DFT results

We ran r²SCAN on Sr2AlNbO6 (space group Fm-3m) (+2% biaxial strain in the (111) plane) and found that its average volume per atom is 12.2 Å3/atom.
When Sc4PdNi2Cu (space group R-3m, no. 166) (+1% biaxial strain in the (10-10) plane) is calculated with GGA-PBEsol, the average volume per atom is 16.3 Å3/atom.